Cu₃SbTe₄ (I4̄2m), Zn_{Cu} (site 2 of 2), sublattice concentration 1/12 / MS1 / density of states N(E) averaged over approximately EF ± 0.4 eV 0.364 states/eV per atom